DFT results

Crystal; Space group; Case; Functional; Density of states N(E) averaged over approximately E_F ± 0.2 eV [states/eV per atom]; Electron spin polarization in an energy window around E_F [%]; Maximum spin magnetic moment on a single atom [Bohr magnetons]
Sc2CrAuC; #123; 4 GPa; r2SCAN; 0.388; 26.51; 2.315